Calculated properties

When a Ge vacancy near the interface of pseudomorphic Si0.75Ge0.25 on Si(001) (at a depth of 7.6 Å in the Si0.75Ge0.25 from interface 1, with 2 Ge + 2 Si as nearest neighbors) is calculated with HISS (remark: one site in one model; one charge is only metastable; the same calculation in HSE06 missed its lab check), the ε(+2/+1) − E_VBM, Si0.75Ge0.25 is -0.08 eV.